Relaxed structures from a DFT study of Na at the coincidence interface of Mo(001) with TiN(001)

They can include metastable forms and reference structures, such as a clean host or a free molecule. Learned potentials proposed many of the starting structures, and made any amorphous part.

A periodic cell (Mo73N36NaTi36), relaxed in r2SCAN with the first 26 atoms held:
146
Lattice="6.3013 6.3013 0 -6.3013 6.3013 0 -0.3913 -0.3913 23.6406" pbc="T T T"
Ti 0.128 2.231 19.224
N -2.032 6.373 19.151
Ti 2.118 4.221 19.257
N -4.114 4.291 19.339
Ti 0.077 6.375 19.267
Ti -2.03 8.482 19.267
Ti 2.101 8.51 19.252
Ti 0.106 10.506 19.252
Ti -2.035 4.213 19.351
N 0.045 4.298 19.352
N 4.235 4.281 19.358
N 2.178 6.338 19.358
Ti -4.191 6.37 19.351
Ti 4.269 6.372 19.354
N 0.043 8.448 19.354
N -4.107 8.45 19.352
N 0.029 0.049 19.465
N -2.054 2.132 19.465
Mo -3.588 4.816 21.495
Mo -0.289 4.812 21.5
Mo 2.977 5.08 21.509
Mo -3.592 8.115 21.5
Mo -0.277 8.128 21.508
Mo -0.518 1.585 21.584
Mo 3.044 7.966 21.555
Mo -0.438 11.449 21.555
Mo 0.069 2.172 0.985
Mo -3.087 5.318 0.972
Mo 0.056 5.323 0.965
Mo 3.195 5.298 0.975
Mo -3.079 8.459 0.966
Mo 0.05 8.454 0.965
Mo 3.191 8.469 0.987
Mo 0.066 11.595 0.986
Mo -1.519 3.745 2.512
Mo 1.636 3.739 2.502
Mo -4.66 6.884 2.511
Mo -1.516 6.887 2.5
Mo 1.625 6.886 2.518
Mo -1.519 10.029 2.518
Mo 1.632 10.036 2.527
Mo 4.78 6.883 2.558
Mo 0.059 2.162 4.105
Mo -3.092 5.312 4.124
Mo 0.058 5.318 4.112
Mo 3.208 5.31 4.126
Mo -3.086 8.462 4.112
Mo 0.057 8.461 4.115
Mo 3.201 8.463 4.12
Mo 0.059 11.605 4.12
Mo -1.522 3.741 5.64
Mo 1.639 3.743 5.635
Mo -4.665 6.882 5.639
Mo -1.518 6.887 5.686
Mo 1.636 6.886 5.688
Mo 4.778 6.881 5.656
Mo -1.518 10.04 5.689
Mo 1.633 10.038 5.691
Mo 0.059 2.163 7.196
Mo 0.057 8.461 7.221
Mo -3.089 5.314 7.281
Mo 0.059 5.346 7.265
Mo 3.21 5.311 7.279
Mo -3.058 8.463 7.264
Mo 3.176 8.463 7.265
Mo 0.06 11.582 7.265
Mo -1.443 3.668 8.666
Mo 1.568 3.668 8.662
Mo -4.736 6.96 8.665
Mo 4.851 6.956 8.67
Mo -1.575 6.83 8.873
Mo 1.693 6.825 8.87
Mo -1.58 10.098 8.872
Mo 1.698 10.101 8.867
Mo 0.067 8.47 9.987
Mo 0.062 5.62 10.571
Mo -2.791 8.464 10.566
Mo 2.904 8.46 10.567
Mo 0.058 11.313 10.559
Na 0.059 2.162 10.709
Mo -2.203 4.415 10.984
Mo 2.313 4.419 10.988
Mo -3.991 6.201 10.985
Mo 4.103 6.205 10.993
Ti 0.059 8.461 12.637
N 0.058 6.341 12.823
N -2.063 8.462 12.819
N 2.179 8.459 12.839
N 0.056 10.581 12.841
Ti 0.057 0.107 13.018
Ti -1.995 2.161 13.019
N 0.053 2.156 13.009
Ti 2.109 2.162 13.02
Ti -4.213 4.19 13.004
Ti 0.059 4.211 13.02
N -2.048 4.266 13.004
N 2.164 4.266 13.013
N -4.139 6.356 13.004
Ti -1.974 6.43 12.991
Ti 2.092 6.43 13.005
N 4.254 6.356 13.017
Ti -1.974 10.495 13.004
Ti -2.039 4.255 15.041
Ti -4.15 6.364 15.042
N -2.045 6.359 15.04
N 0.059 8.463 15.026
N -2.057 2.16 15.1
N -4.14 4.264 15.069
N 0.056 4.276 15.087
Ti 2.153 4.255 15.059
N 4.259 4.265 15.07
N -6.244 6.348 15.101
Ti 0.06 6.388 15.052
N 2.162 6.362 15.071
Ti 4.265 6.367 15.06
N -4.128 8.46 15.086
Ti -2.014 8.465 15.051
Ti 2.13 8.464 15.078
Ti 0.058 10.534 15.079
Ti 0.058 2.162 15.157
Ti 0.042 0.054 17.245
Ti -2.049 2.144 17.246
N 0.056 2.16 17.213
Ti -4.125 4.279 17.182
N -2.045 4.25 17.212
Ti 0.039 4.285 17.196
N 2.16 4.263 17.189
Ti 4.259 4.288 17.2
N -4.155 6.36 17.212
Ti -2.052 6.353 17.186
N 0.065 6.365 17.182
Ti 2.184 6.363 17.2
N 4.262 6.366 17.23
Ti -4.12 8.443 17.195
Ti 0.046 8.449 17.201
N -2.039 8.47 17.181
N 2.158 8.463 17.185
N 0.059 10.562 17.185
Mo -1.911 6.494 22.942
Mo 1.242 3.345 22.982
Mo -1.909 3.369 23.02
Mo -5.037 6.497 23.019
Mo 1.223 6.498 22.984
Mo -1.906 9.628 22.984
Mo 1.233 9.636 22.995
Mo 4.385 6.488 23.168

A slab (Mo73N36NaTi36), relaxed in r2SCAN with the first 26 atoms held:
146
Lattice="6.3013 6.3013 0 -6.3013 6.3013 0 0 0 35.49" pbc="T T F"
Ti 0.128 2.231 12.841
N -2.032 6.373 12.768
Ti 2.118 4.221 12.874
Ti 0.077 6.375 12.884
Ti -2.03 8.482 12.884
Ti 2.101 8.51 12.869
Ti 0.106 10.506 12.869
Ti -2.035 4.213 12.968
N -4.114 4.291 12.956
N 0.045 4.298 12.969
N 4.235 4.281 12.975
N 2.178 6.338 12.975
Ti -4.191 6.37 12.968
Ti 4.269 6.372 12.971
N 0.043 8.448 12.971
N -4.107 8.45 12.969
N 0.029 0.049 13.082
N -2.054 2.132 13.082
Mo -3.588 4.816 15.112
Mo -0.289 4.812 15.117
Mo 2.977 5.08 15.126
Mo -3.592 8.115 15.117
Mo -0.277 8.128 15.126
Mo -0.518 1.585 15.201
Mo 3.044 7.966 15.172
Mo -0.438 11.449 15.172
N 0.052 2.156 6.526
N -2.043 4.259 6.495
N 2.16 4.264 6.509
N -4.146 6.362 6.495
N 0.057 6.361 6.499
N 4.258 6.361 6.512
N -2.044 8.463 6.498
N 2.162 8.458 6.517
N 0.053 10.567 6.517
Ti 0.055 0.059 6.685
Ti -2.045 2.161 6.684
Ti 2.158 2.158 6.675
Ti -4.143 4.263 6.677
Ti 0.055 4.262 6.675
Ti 4.256 4.261 6.679
Ti -2.044 6.361 6.652
Ti 2.158 6.361 6.679
Ti 0.055 8.46 6.673
N -2.044 6.361 8.646
N 0.056 0.06 8.691
N -2.043 2.16 8.691
Ti 0.06 2.164 8.717
N 2.158 2.157 8.674
N -4.142 4.264 8.68
Ti -2.045 4.257 8.668
N 0.053 4.262 8.674
Ti 2.15 4.254 8.69
N 4.258 4.261 8.679
Ti -4.149 6.36 8.668
Ti 0.061 6.362 8.677
N 2.157 6.363 8.679
Ti 4.259 6.363 8.692
Ti -2.043 8.465 8.676
N 0.055 8.46 8.669
Ti 2.151 8.468 8.701
Ti 0.062 10.557 8.701
Ti 0.039 0.058 10.83
Ti -2.046 2.143 10.833
N 0.057 2.162 10.809
N -2.043 4.249 10.832
Ti -4.12 4.285 10.791
Ti 0.038 4.279 10.782
N 2.155 4.259 10.807
Ti 4.254 4.294 10.808
Ti -2.057 6.348 10.798
N -4.156 6.362 10.831
N 0.064 6.363 10.81
Ti 2.19 6.358 10.807
Ti -4.126 8.443 10.782
N -2.042 8.47 10.811
Ti 0.046 8.452 10.77
N 2.158 8.463 10.813
N 0.058 10.563 10.813
N 4.263 6.367 10.853
Mo 1.242 3.344 16.614
Mo -1.914 6.489 16.564
Mo 1.224 6.497 16.613
Mo -1.906 9.627 16.614
Mo 1.233 9.636 16.626
Mo -1.908 3.364 16.655
Mo -5.04 6.495 16.655
Mo 4.384 6.485 16.807
Mo -3.48 4.921 18.233
Mo -0.338 4.926 18.23
Mo 2.803 4.902 18.234
Mo -3.475 8.064 18.23
Mo -0.344 8.058 18.229
Mo 2.796 8.075 18.248
Mo -0.325 11.197 18.247
Mo -0.324 1.775 18.257
Mo -1.911 3.346 19.809
Mo 1.24 3.339 19.794
Mo -5.053 6.488 19.811
Mo -1.909 6.489 19.769
Mo 1.232 6.485 19.794
Mo -1.915 9.63 19.795
Mo 1.238 9.637 19.809
Mo 4.39 6.487 19.855
Mo -0.335 1.761 21.392
Mo -3.486 4.91 21.375
Mo -0.336 4.912 21.38
Mo 2.813 4.909 21.384
Mo -3.485 8.062 21.381
Mo -0.338 8.059 21.377
Mo 2.814 8.062 21.385
Mo -0.335 11.209 21.383
Mo 1.24 3.333 22.94
Mo -1.912 6.484 22.945
Mo -1.912 3.333 22.968
Mo -5.064 6.482 22.974
Mo 1.24 6.488 22.966
Mo 4.39 6.484 22.974
Mo -1.91 9.636 22.963
Mo 1.239 9.634 22.98
Mo -0.342 1.747 24.531
Mo -3.495 4.897 24.507
Mo -0.345 4.92 24.524
Mo 2.824 4.919 24.523
Mo -3.479 8.047 24.53
Mo -0.33 8.064 24.523
Mo 2.807 8.066 24.519
Mo -0.327 11.198 24.509
Mo -1.931 3.327 26.141
Mo 1.24 3.338 26.061
Mo -1.917 6.476 26.122
Mo 4.391 6.48 26.143
Mo -1.889 9.628 26.137
Mo -5.062 6.453 26.166
Mo 1.24 6.516 26.152
Mo 1.242 9.64 26.195
Mo -3.428 4.941 27.51
Mo -0.487 7.948 27.542
Mo 2.916 7.993 27.527
Mo -0.384 11.236 27.508
Mo -0.262 1.863 27.611
Mo 2.748 4.849 27.584
Mo -0.261 4.87 27.586
Mo -3.536 8.164 27.611
Mo 1.243 3.354 28.975
Na -5.049 6.402 29.96

A slab (Mo73N36NaTi36), relaxed in r2SCAN with the first 26 atoms held:
146
Lattice="6.3013 6.3013 0 -6.3013 6.3013 0 0 0 35.49" pbc="T T F"
Ti 0.128 2.231 12.841
N -2.032 6.373 12.768
Ti 2.118 4.221 12.874
Ti 0.077 6.375 12.884
Ti -2.03 8.482 12.884
Ti 2.101 8.51 12.869
Ti 0.106 10.506 12.869
Ti -2.035 4.213 12.968
N -4.114 4.291 12.956
N 0.045 4.298 12.969
N 4.235 4.281 12.975
N 2.178 6.338 12.975
Ti -4.191 6.37 12.968
Ti 4.269 6.372 12.971
N 0.043 8.448 12.971
N -4.107 8.45 12.969
N 0.029 0.049 13.082
N -2.054 2.132 13.082
Mo -3.588 4.816 15.112
Mo -0.289 4.812 15.117
Mo 2.977 5.08 15.126
Mo -3.592 8.115 15.117
Mo -0.277 8.128 15.126
Mo -0.518 1.585 15.201
Mo 3.044 7.966 15.172
Mo -0.438 11.449 15.172
N 0.052 2.156 6.527
N -2.043 4.259 6.495
N 2.16 4.264 6.509
N -4.146 6.362 6.495
N 0.057 6.361 6.499
N 4.258 6.361 6.512
N -2.044 8.463 6.498
N 2.162 8.458 6.517
N 0.053 10.567 6.517
Ti 0.056 0.059 6.684
Ti -2.045 2.161 6.684
Ti 2.158 2.158 6.675
Ti -4.143 4.262 6.677
Ti 0.055 4.262 6.675
Ti 4.256 4.261 6.678
Ti -2.044 6.361 6.652
Ti 2.158 6.36 6.679
Ti 0.056 8.46 6.673
N -2.045 6.36 8.646
N 0.056 0.06 8.691
N -2.043 2.16 8.691
Ti 0.06 2.164 8.718
N 2.158 2.157 8.674
N -4.142 4.264 8.68
Ti -2.045 4.257 8.668
N 0.053 4.262 8.674
Ti 2.15 4.254 8.69
N 4.259 4.261 8.678
Ti -4.149 6.361 8.668
Ti 0.061 6.362 8.676
N 2.157 6.362 8.679
Ti 4.259 6.363 8.692
Ti -2.043 8.465 8.676
N 0.055 8.46 8.669
Ti 2.152 8.468 8.702
Ti 0.062 10.557 8.701
Ti 0.04 0.058 10.831
Ti -2.046 2.143 10.833
N 0.057 2.162 10.809
N -2.043 4.249 10.832
Ti -4.121 4.285 10.79
Ti 0.038 4.279 10.782
N 2.155 4.259 10.807
Ti 4.254 4.294 10.809
Ti -2.057 6.348 10.799
N -4.156 6.362 10.831
N 0.064 6.363 10.81
Ti 2.19 6.358 10.807
Ti -4.126 8.443 10.781
N -2.042 8.47 10.81
Ti 0.047 8.452 10.768
N 2.159 8.463 10.813
N 0.058 10.563 10.813
N 4.263 6.367 10.853
Mo 1.242 3.347 16.613
Mo -1.913 6.492 16.562
Mo 1.224 6.499 16.61
Mo -1.906 9.628 16.607
Mo 1.231 9.637 16.62
Mo -1.91 3.367 16.651
Mo -5.04 6.496 16.651
Mo 4.383 6.487 16.805
Mo -3.481 4.927 18.239
Mo -0.338 4.931 18.228
Mo 2.801 4.907 18.237
Mo -3.476 8.069 18.23
Mo -0.343 8.062 18.236
Mo 2.795 8.079 18.246
Mo -0.328 11.202 18.249
Mo -0.326 1.779 18.258
Mo 1.238 3.345 19.792
Mo -1.913 3.353 19.802
Mo -5.057 6.494 19.8
Mo -1.912 6.497 19.765
Mo 1.231 6.491 19.793
Mo -1.916 9.638 19.785
Mo 1.237 9.646 19.802
Mo 4.389 6.494 19.853
Mo -0.341 1.772 21.387
Mo -3.488 4.921 21.395
Mo -0.339 4.923 21.376
Mo 2.81 4.917 21.398
Mo -3.487 8.07 21.379
Mo -0.34 8.07 21.399
Mo 2.811 8.071 21.38
Mo -0.338 11.218 21.385
Mo 1.235 3.348 22.944
Mo -5.067 6.493 22.945
Mo -1.91 6.5 22.938
Mo -1.911 9.641 22.944
Mo -1.922 3.347 22.953
Mo 1.233 6.502 22.968
Mo 4.38 6.492 22.969
Mo 1.231 9.64 22.969
Mo -0.365 1.771 24.511
Mo -3.489 4.911 24.542
Mo -0.347 4.948 24.518
Mo 2.81 4.929 24.54
Mo -3.454 8.071 24.519
Mo 2.79 8.072 24.498
Mo -0.347 11.196 24.518
Mo -0.326 8.07 24.593
Mo -1.937 3.334 26.13
Mo 1.223 3.348 26.058
Mo -5.078 6.491 26.057
Mo -1.904 6.498 26.109
Mo 1.251 6.491 26.149
Mo 4.364 6.509 26.132
Mo -1.905 9.644 26.109
Mo 1.251 9.65 26.149
Mo 2.89 8.073 27.494
Mo -0.266 1.774 27.623
Mo -0.319 4.81 27.566
Mo 2.749 4.796 27.596
Mo -3.547 5.04 27.597
Mo -3.602 8.07 27.626
Mo -0.316 11.338 27.566
Na -0.396 8.073 28.656
Mo 1.227 3.356 28.977
Mo -5.07 6.489 28.975

A slab (Mo74N36NaTi36), relaxed in r2SCAN with the first 26 atoms held:
147
Lattice="6.3013 6.3013 0 -6.3013 6.3013 0 0 0 35.49" pbc="T T F"
Ti 0.128 2.231 12.841
N -2.032 6.373 12.768
Ti 2.118 4.221 12.874
Ti 0.077 6.375 12.884
Ti -2.03 8.482 12.884
Ti 2.101 8.51 12.869
Ti 0.106 10.506 12.869
Ti -2.035 4.213 12.968
N -4.114 4.291 12.956
N 0.045 4.298 12.969
N 4.235 4.281 12.975
N 2.178 6.338 12.975
Ti -4.191 6.37 12.968
Ti 4.269 6.372 12.971
N 0.043 8.448 12.971
N -4.107 8.45 12.969
N 0.029 0.049 13.082
N -2.054 2.132 13.082
Mo -3.588 4.816 15.112
Mo -0.289 4.812 15.117
Mo 2.977 5.08 15.126
Mo -3.592 8.115 15.117
Mo -0.277 8.128 15.126
Mo -0.518 1.585 15.201
Mo 3.044 7.966 15.172
Mo -0.438 11.449 15.172
N 0.052 2.157 6.526
N -2.043 4.259 6.495
N 2.16 4.264 6.509
N -4.146 6.362 6.495
N 0.057 6.362 6.499
N 4.257 6.362 6.512
N -2.044 8.463 6.499
N 2.162 8.459 6.517
N 0.053 10.567 6.518
Ti 0.056 0.06 6.685
Ti -2.045 2.162 6.684
Ti 2.157 2.159 6.675
Ti -4.143 4.263 6.677
Ti 0.055 4.263 6.675
Ti 4.256 4.261 6.679
Ti -2.045 6.361 6.652
Ti 2.158 6.361 6.679
Ti 0.055 8.46 6.673
N -2.045 6.361 8.646
N 0.056 0.061 8.691
N -2.043 2.16 8.691
Ti 0.06 2.165 8.717
N 2.158 2.157 8.674
N -4.142 4.264 8.68
Ti -2.045 4.257 8.668
N 0.053 4.263 8.674
Ti 2.15 4.254 8.69
N 4.258 4.262 8.679
Ti -4.149 6.361 8.668
Ti 0.061 6.362 8.676
N 2.157 6.363 8.679
Ti 4.259 6.363 8.692
Ti -2.043 8.466 8.676
N 0.055 8.461 8.669
Ti 2.152 8.468 8.702
Ti 0.062 10.557 8.701
Ti 0.039 0.058 10.831
Ti -2.046 2.144 10.833
N 0.057 2.162 10.809
N -2.043 4.249 10.832
Ti -4.121 4.285 10.791
Ti 0.037 4.279 10.782
N 2.155 4.259 10.808
Ti 4.254 4.294 10.809
Ti -2.057 6.349 10.799
N -4.156 6.362 10.831
N 0.064 6.363 10.81
Ti 2.19 6.358 10.807
Ti -4.126 8.443 10.782
N -2.042 8.471 10.811
Ti 0.046 8.452 10.77
N 2.158 8.463 10.813
N 0.058 10.564 10.813
N 4.263 6.367 10.853
Mo 1.242 3.349 16.614
Mo -1.913 6.492 16.564
Mo 1.224 6.5 16.614
Mo -1.906 9.629 16.611
Mo 1.232 9.638 16.625
Mo -1.909 3.367 16.652
Mo -5.039 6.498 16.652
Mo 4.383 6.488 16.807
Mo -3.48 4.927 18.235
Mo -0.337 4.933 18.231
Mo 2.801 4.909 18.234
Mo -3.475 8.07 18.232
Mo -0.343 8.064 18.228
Mo 2.795 8.081 18.247
Mo -0.325 1.781 18.259
Mo -0.327 11.204 18.251
Mo 1.239 3.347 19.794
Mo -1.911 3.356 19.804
Mo -5.055 6.496 19.8
Mo -1.912 6.498 19.77
Mo 1.231 6.495 19.799
Mo -1.915 9.64 19.788
Mo 1.238 9.647 19.807
Mo 4.39 6.496 19.855
Mo -0.337 1.773 21.394
Mo -3.486 4.922 21.382
Mo -0.337 4.924 21.383
Mo 2.811 4.92 21.387
Mo -3.486 8.072 21.385
Mo -0.342 8.071 21.376
Mo 2.814 8.073 21.385
Mo -0.336 11.221 21.391
Mo 1.238 3.353 22.944
Mo -5.064 6.497 22.944
Mo -1.911 6.497 22.95
Mo -1.913 3.347 22.958
Mo 1.239 6.503 22.982
Mo 4.386 6.498 22.975
Mo -1.913 9.65 22.953
Mo 1.237 9.645 22.977
Mo -0.356 1.774 24.528
Mo -3.482 4.91 24.528
Mo -0.34 4.942 24.534
Mo 2.812 4.938 24.532
Mo -3.467 8.073 24.528
Mo -0.329 8.073 24.513
Mo 2.801 8.075 24.514
Mo -0.343 11.21 24.528
Mo -1.924 3.347 26.133
Mo 1.238 3.36 26.069
Mo -5.064 6.486 26.064
Mo -1.897 6.511 26.142
Mo 4.37 6.511 26.146
Mo -1.903 9.647 26.129
Mo 1.237 6.518 26.194
Mo 1.237 9.634 26.171
Mo -0.484 8.108 27.523
Mo 2.946 8.107 27.52
Mo -0.264 1.755 27.641
Mo -0.273 4.834 27.618
Mo 2.744 4.823 27.619
Mo -3.555 5.001 27.592
Mo -3.557 8.05 27.64
Mo -0.269 11.306 27.593
Mo 1.234 3.353 28.984
Mo -5.063 6.49 28.985
Na 1.234 6.598 29.956

A slab (Mo74N36NaTi36), relaxed in r2SCAN with the first 26 atoms held:
147
Lattice="6.3013 6.3013 0 -6.3013 6.3013 0 0 0 35.49" pbc="T T F"
Ti 0.128 2.231 12.841
N -2.032 6.373 12.768
Ti 2.118 4.221 12.874
Ti 0.077 6.375 12.884
Ti -2.03 8.482 12.884
Ti 2.101 8.51 12.869
Ti 0.106 10.506 12.869
Ti -2.035 4.213 12.968
N -4.114 4.291 12.956
N 0.045 4.298 12.969
N 4.235 4.281 12.975
N 2.178 6.338 12.975
Ti -4.191 6.37 12.968
Ti 4.269 6.372 12.971
N 0.043 8.448 12.971
N -4.107 8.45 12.969
N 0.029 0.049 13.082
N -2.054 2.132 13.082
Mo -3.588 4.816 15.112
Mo -0.289 4.812 15.117
Mo 2.977 5.08 15.126
Mo -3.592 8.115 15.117
Mo -0.277 8.128 15.126
Mo -0.518 1.585 15.201
Mo 3.044 7.966 15.172
Mo -0.438 11.449 15.172
Na -2.046 4.243 3.999
N -2.043 4.26 6.449
N 0.056 2.152 6.526
N 2.163 4.265 6.512
N -4.15 6.366 6.492
N 0.061 6.366 6.497
N 4.258 6.36 6.515
N -2.044 8.466 6.501
N 2.158 8.455 6.517
N 0.051 10.568 6.52
Ti -2.044 6.376 6.643
Ti 0.06 0.063 6.685
Ti -2.043 2.146 6.671
Ti 2.154 2.156 6.675
Ti -4.156 4.264 6.666
Ti 0.068 4.263 6.662
Ti 4.256 4.262 6.682
Ti 2.154 6.364 6.679
Ti 0.059 8.458 6.673
Ti -2.045 4.259 8.649
N -2.045 6.362 8.643
N 0.056 0.061 8.693
N -2.043 2.16 8.684
Ti 0.057 2.167 8.719
N 2.158 2.158 8.675
N -4.141 4.264 8.675
N 0.053 4.263 8.668
Ti 2.148 4.254 8.691
N 4.259 4.262 8.68
Ti -4.147 6.36 8.671
Ti 0.058 6.361 8.679
N 2.158 6.363 8.681
Ti 4.259 6.366 8.694
Ti -2.043 8.463 8.677
N 0.056 8.461 8.671
Ti 2.155 8.47 8.704
Ti 0.065 10.557 8.702
Ti 0.04 0.059 10.829
Ti -2.046 2.147 10.835
N 0.057 2.162 10.809
N -2.043 4.248 10.825
Ti -4.119 4.284 10.792
Ti 0.036 4.278 10.783
N 2.155 4.26 10.808
Ti 4.254 4.294 10.807
Ti -2.057 6.347 10.798
N -4.156 6.362 10.831
N 0.065 6.363 10.81
Ti 2.189 6.359 10.807
Ti -4.126 8.443 10.781
N -2.042 8.47 10.811
Ti 0.047 8.452 10.77
N 2.159 8.464 10.813
N 0.058 10.564 10.813
N 4.263 6.368 10.853
Mo 1.242 3.347 16.615
Mo -1.913 6.491 16.564
Mo 1.224 6.499 16.614
Mo -1.906 9.628 16.611
Mo 1.232 9.637 16.626
Mo -1.909 3.366 16.652
Mo -5.039 6.496 16.652
Mo 4.383 6.488 16.807
Mo -3.48 4.925 18.234
Mo -0.337 4.931 18.23
Mo 2.802 4.907 18.233
Mo -3.475 8.068 18.232
Mo -0.343 8.061 18.228
Mo 2.795 8.079 18.247
Mo -0.325 1.779 18.258
Mo -0.327 11.202 18.25
Mo 1.24 3.344 19.794
Mo -1.911 3.352 19.804
Mo -5.054 6.493 19.8
Mo -1.912 6.495 19.77
Mo 1.232 6.492 19.797
Mo -1.914 9.637 19.789
Mo 1.238 9.644 19.807
Mo 4.391 6.493 19.855
Mo -0.335 1.769 21.393
Mo -3.485 4.919 21.382
Mo -0.336 4.92 21.381
Mo 2.812 4.917 21.385
Mo -3.485 8.069 21.384
Mo -0.34 8.068 21.375
Mo 2.815 8.07 21.384
Mo -0.335 11.218 21.391
Mo 1.239 3.346 22.943
Mo -5.063 6.492 22.945
Mo -1.913 3.342 22.96
Mo -1.911 6.493 22.951
Mo 1.24 6.497 22.978
Mo 4.389 6.493 22.976
Mo -1.911 9.645 22.955
Mo 1.239 9.642 22.98
Mo -0.357 1.769 24.528
Mo -3.483 4.904 24.529
Mo -0.341 4.936 24.527
Mo 2.815 4.932 24.526
Mo -3.463 8.068 24.529
Mo -0.327 8.068 24.511
Mo 2.803 8.07 24.512
Mo -0.339 11.204 24.528
Mo -1.933 3.335 26.143
Mo 1.24 3.354 26.066
Mo -5.062 6.482 26.066
Mo -1.892 6.503 26.14
Mo 4.367 6.503 26.144
Mo -1.889 9.634 26.138
Mo 1.238 6.512 26.177
Mo 1.239 9.627 26.178
Mo -0.466 8.069 27.527
Mo 2.933 8.069 27.525
Mo -0.246 1.772 27.648
Mo -0.27 4.829 27.594
Mo 2.744 4.817 27.595
Mo -3.554 5.013 27.595
Mo -3.572 8.068 27.648
Mo -0.268 11.317 27.596
Mo 1.238 3.36 28.993
Mo -5.061 6.479 28.991
